Calculated properties

Mo adatom on bare MgO(100); transition-state theory on r²SCAN+rVV10 (remark: this method missed its lab check on barriers; only a scale, as the barrier is under 3 kT); rate per path of hopping in the easiest direction (400 °C) 6.2e+10 s⁻¹
single oxygen atom supported on bare α-Al2O3(0001); transition-state theory on HSE06//r²SCAN+rVV10 with r²SCAN+rVV10's prefactor (remark: the same calculation in r2SCAN+rVV10 missed its lab check on barriers); rate per path of hopping in the easiest direction (25 °C) 4.7e-12 s⁻¹; rate per path of hopping in the easiest direction (100 °C) 3.7e-07 s⁻¹; rate per path of hopping in the easiest direction (250 °C) 0.15 s⁻¹; rate per path of hopping in the easiest direction (400 °C) 190 s⁻¹
individual Mo ad-atom on Mo(110) whose topmost layer has one in four atoms replaced by Cu; transition-state theory on RPBE with r²SCAN+rVV10's prefactor (remark: not checked against measurements; the added element's arrangement is assumed); rate per path of hopping in the easiest direction (25 °C) 2.6e-05 s⁻¹; rate per path of hopping in the easiest direction (100 °C) 0.064 s⁻¹; rate per path of hopping in the easiest direction (250 °C) 480 s⁻¹; rate per path of hopping in the easiest direction (400 °C) 66000 s⁻¹
adsorbed Cl monomer on the clean (001) surface of beta-Mo2N; transition-state theory on RPBE with rev-vdW-DF2's prefactor (remark: the same calculation in r2SCAN+rVV10 missed its lab check on barriers); rate per path of hopping in the easiest direction (25 °C) 8.6e+10 s⁻¹
Cu_1 on monolayer MoSe2; transition-state theory on rev-vdW-DF2 with r²SCAN+rVV10's prefactor (remark: the same calculation in r2SCAN+rVV10 missed its lab check on barriers); rate per path of hopping in the easiest direction (25 °C) 1.8e+09 s⁻¹; rate per path of hopping in the easiest direction (100 °C) 8.8e+09 s⁻¹; rate per path of hopping in the easiest direction (250 °C) 5.5e+10 s⁻¹; rate per path of hopping in the easiest direction (400 °C) 1.5e+11 s⁻¹
isolated Ru adatom on W(110) with 25% Au in the top layer; transition-state theory on PBEsol with r²SCAN+rVV10's prefactor (remark: not checked against measurements; the adatom is metastable, as it's lower once it enters or rearranges the surface; the added element's arrangement is assumed); rate per path of hopping in the easiest direction (25 °C) 1.1e-17 s⁻¹; rate per path of hopping in the easiest direction (100 °C) 9.2e-12 s⁻¹; rate per path of hopping in the easiest direction (250 °C) 5.1e-05 s⁻¹; rate per path of hopping in the easiest direction (400 °C) 0.28 s⁻¹
single ruthenium adatom on one pseudomorphic layer of Ru on Rh(111); transition-state theory on RPBE with PBEsol's prefactor (remark: not checked against measurements; functionals disagree on its spin; the added element's arrangement is assumed); rate per path of hopping in the easiest direction (25 °C) 75000 s⁻¹; rate per path of hopping in the easiest direction (100 °C) 2.6e+06 s⁻¹; rate per path of hopping in the easiest direction (250 °C) 1.4e+08 s⁻¹; rate per path of hopping in the easiest direction (400 °C) 1.3e+09 s⁻¹
a single Cl adatom on bare TiN(111), ending in Ti; transition-state theory on rev-vdW-DF2 (remark: the same calculation in r2SCAN+rVV10 missed its lab check on barriers; the program warned about an electronic state); rate per path of hopping in the easiest direction (25 °C) 1.8e+08 s⁻¹; rate per path of hopping in the easiest direction (100 °C) 1.3e+09 s⁻¹; rate per path of hopping in the easiest direction (250 °C) 1.2e+10 s⁻¹; rate per path of hopping in the easiest direction (400 °C) 4.3e+10 s⁻¹
isolated Cu adatom on Ru(0001) with 25% W in the top layer; transition-state theory on r²SCAN+rVV10 (remark: not checked against measurements; the added element's arrangement is assumed); rate per path of hopping in the easiest direction (25 °C) 4.1e+09 s⁻¹; rate per path of hopping in the easiest direction (100 °C) 1.4e+10 s⁻¹; rate per path of hopping in the easiest direction (250 °C) 5.8e+10 s⁻¹
Pt_1 on monolayer WSe2; transition-state theory on PBEsol with r²SCAN+rVV10's prefactor (remark: the same calculation in r2SCAN+rVV10 missed its lab check on barriers); rate per path of hopping in the easiest direction (25 °C) 150 s⁻¹; rate per path of hopping in the easiest direction (100 °C) 21000 s⁻¹; rate per path of hopping in the easiest direction (250 °C) 5.6e+06 s⁻¹; rate per path of hopping in the easiest direction (400 °C) 1.2e+08 s⁻¹
Cu adatom on bare TaC(100); transition-state theory on r²SCAN+rVV10 (remark: this method missed its lab check on barriers); rate per path of hopping in the easiest direction (25 °C) 4.2e+08 s⁻¹; rate per path of hopping in the easiest direction (100 °C) 2.2e+09 s⁻¹; rate per path of hopping in the easiest direction (250 °C) 1.5e+10 s⁻¹; rate per path of hopping in the easiest direction (400 °C) 4.3e+10 s⁻¹
single Mo adatom on one pseudomorphic layer of Pt grown on Ir(111); transition-state theory on RPBE with r²SCAN+rVV10's prefactor (remark: not checked against measurements; functionals disagree on its spin; the added element's arrangement is assumed); rate per path of hopping in the easiest direction (25 °C) 6.5e+09 s⁻¹; rate per path of hopping in the easiest direction (100 °C) 2.1e+10 s⁻¹; rate per path of hopping in the easiest direction (250 °C) 7.6e+10 s⁻¹
isolated N adatom on Ta(110); transition-state theory on PBEsol with r²SCAN+rVV10's prefactor (remark: the same calculation in r2SCAN+rVV10 missed its lab check on barriers); rate per path of hopping in the easiest direction (25 °C) 1.4e-13 s⁻¹; rate per path of hopping in the easiest direction (100 °C) 2.1e-08 s⁻¹; rate per path of hopping in the easiest direction (250 °C) 0.016 s⁻¹; rate per path of hopping in the easiest direction (400 °C) 30 s⁻¹
single Cu adatom on Cu(111) under 3% biaxial compressive strain; transition-state theory on PBEsol with r²SCAN+rVV10's prefactor (remark: not checked against measurements; only a scale, as the barrier is under 3 kT); rate per path of hopping in the easiest direction (25 °C) 3.8e+11 s⁻¹; rate per path of hopping in the easiest direction (100 °C) 5.2e+11 s⁻¹; rate per path of hopping in the easiest direction (250 °C) 7.6e+11 s⁻¹; rate per path of hopping in the easiest direction (400 °C) 9.3e+11 s⁻¹
one Mo adatom on the Co(0001) surface biaxially compressed by 1.5%; transition-state theory on RPBE (remark: not checked against measurements); rate per path of hopping in the easiest direction (25 °C) 3.4e+07 s⁻¹; rate per path of hopping in the easiest direction (100 °C) 3.4e+08 s⁻¹; rate per path of hopping in the easiest direction (250 °C) 4.6e+09 s⁻¹; rate per path of hopping in the easiest direction (400 °C) 2e+10 s⁻¹
Al adatom on bare NiAl(110); transition-state theory on rev-vdW-DF2 with r²SCAN+rVV10's prefactor (remark: the same calculation in r2SCAN+rVV10 missed its lab check on barriers; the prefactor is assumed, and may be tenfold off); rate per path of hopping in the easiest direction (25 °C) 2.6e+08 s⁻¹; rate per path of hopping in the easiest direction (100 °C) 1.8e+09 s⁻¹; rate per path of hopping in the easiest direction (250 °C) 1.6e+10 s⁻¹; rate per path of hopping in the easiest direction (400 °C) 5.6e+10 s⁻¹